{"compound": "Y₂Fe₃RuGe₄", "space_group": "No. 21", "method": "vdW-DF-C09", "magnetic moment [μB/atom]": 0.15}
{"compound": "B2 CuTi", "space_group": "No. 221", "method": "LDA", "magnetic moment [μB/atom]": 0.21}